First-principles data

crystal, space group, system, method, remark, work function [eV]
Ti3Te2, No. 139, "ultrathin sheet, layer number N = 1", vdW-DF2, -, 4.3
PrFe2Si2 (101), No. 139, 3.6 Å thick, PBEsol+SOC, -, 4.6
MoZn3 (0001), No. 194, 4.4 Å thick, SG4, doubtful, 4.3
Ta2WMo2 (010), No. 42, 9.1 Å thick, HSE06, -, 4.8
CaY2Zn2 (101), No. 127, 11.8 Å thick, HISS, -, 3.1
Mg3Rh2Zn4 (100), No. 12, 8.3 Å thick, r2SCAN+SOC, -, 3.8
Ta3WMo2, Cmmm, "(100) surface, 9.2 Å film", r²SCAN, -, 4.8
Mg5In2Sn2, -, "(001) film, about 12 Å thick (on the ordered crystal's own axes), with Cd for the outermost In", r²SCAN, -, 3.7